Computed values

| Compound | Space group | Method | Mean atomic volume [Å3/atom] |
|---|---|---|---|
| AgBGeO₄ | I-4, #82 | MACE-MPA-0+D3(BJ) (machine-learned potential) | 12.2 |
| BeCdSi2P4 | I-4 | DFT-PBEsol | 18.6 |
| Sr₃PbBa₂B₂N₆ | I4mm, #107 | DFT-r2SCAN | 19.0 |
| YAlCO | R-3m, #166 | MACE-MPA-0 (machine-learned potential) | 13.6 |